formula	space group	system	theory	remark	average electron effective mass [mₑ]
C16H16N2Te4	P-1, #2	-	HSE06+D3(BJ)	-	1.17
Mg2Ta2O7	C2/m	-	r2SCAN	-	1.81
InAl3As2P2	P3m1, #156	-	HSE06	-	0.35
thoreaulite (Ta2SnO6)	-	at 5 GPa	HSE06	doubtful	1.50
BaIn2SnO6	R-3	on the lattice of SrIn2SnO6	HLE17	-	0.42
C4H10N4Se2	P-1	at 4 GPa	r2SCAN+D3(BJ)-ATM	-	1.93
C8H6S2	P21/c	-1.5% uniaxial strain along [001]	HSE06+D3	-	2.76
MgLa2Te4	R-3m	-	r2SCAN+D3(BJ)	-	0.55